Computed values

Compound; Case; Functional; Remark; Result
adsorbate-free Ir (111) facet; "surface Ir atom (bonded to 9 Ir, and to F of the adsorbate; level with the adsorbate-free surface's top heavy atom; Ir-Ir 2.69 to 2.75 Å, Ir-adsorbate F 1.94 Å) beside the adsorbed product of the step WF6 → WF5* + F*, areal coverage of 0.98 per square nanometer"; RPBE ΔSCF on r²SCAN+rVV10 geometries; "its lab check passed, but had no case like this; the product may have lower forms"; "core-level Ir 4f7/2 binding energy (from the Fermi level, calibrated to one measured line) 60.95 eV; core-level Ir 4f7/2 binding-energy shift (relative to the substrate's own line) 0.14 eV"
(101)-oriented alpha-cristobalite SiO₂ with 4.9 Q3 Si-OH surface sites per nm²; band of the C-H stretch of CH bonded to two C and Hf (5 modes per cell) at the reacting site before the step O-Hf(C5H5)(NMe2)(OH)* + H2O → O-Hf(C5H5)(OH)2* + HNMe2 (earlier: HfCp(NMe2)3 binds at O-H and loses NMe2 as HNMe2, then H2O replaces the grafted group's NMe2 with OH, releasing HNMe2), cell area 1.6 nm²; r²SCAN+rVV10; such values missed their lab check in r2SCAN+rVV10; "harmonic wavenumber of the band's lowest mode 3199 cm-1; harmonic wavenumber of the band's highest mode 3229 cm-1"
aqueous reaction of the H₂PO₄⁻ anion with Zn(OH)(H₂O)₂-OZn(OH)(H₂O)₂ (a model cluster for oxides of In, Ga, Zn or Sn, including IGZO and ITO) that breaks the Zn-O bond; explicit solvation by 3 further H2O, 1 mol dm⁻³ etchant, mechanism in which the metal first coordinates the new ligand; LC-ωPBE-D3(BJ)/SMD//B3LYP-D4; "this method missed its lab check; the change with temperature is unreliable; the metal has fewer neighbors than in many solids, so may react far more easily than its film; the metal may hold too few waters; ωB97M-V's barriers on metals are below measured ones; forms with a further bridge, which can be much lower, were left out"; "log10 of the Eyring rate per bond in s⁻¹ (80 °C, 1 mol/L of etchant) 10.0; log10 of the Eyring rate per bond in s⁻¹ (160 °C, 1 mol/L of etchant) 10.5"
reaction Ru(dmbd)(CO)3* → Ru(CH3C(CH)C(CH2)CH3)(CO)3* + H* on Al/Ru-terminated RuAl(110); dmbd: 2,3-dimethylbutadiene; harmonic transition-state theory on r²SCAN+rVV10//rev-vdW-DF2; "the same calculation in rev-vdW-DF2 missed its lab check on barriers; the slab's lower magnetic state isn't used"; "log10 of the forward rate constant in s⁻¹ (200 °C) 11.5; log10 of the forward rate constant in s⁻¹ (300 °C) 11.9; log10 of the forward rate constant in s⁻¹ (400 °C) 12.1; log10 of the backward rate constant in s⁻¹ (300 °C, per site at unit coverages) 0.7; log10 of the reaction probability per collision from the gas (300 °C) 0.0"